r2SCAN+rVV10 gives trimethoxy(propyl)silane adsorbed on amorphous SiO2 with 4.1 OH/nm² (1.45 nm² of surface per supercell) (remark: one patch of a glass that a learned potential made; the slab has a lower form) a change in the cell's dipole moment on adsorption (positive if its positive end points outward) of 0.23 e Å, a ΔZPE for adsorption of 0.09 eV and an entropy change on adsorption (harmonic approximation, 250 °C, 1 bar) of -239 J/(mol K).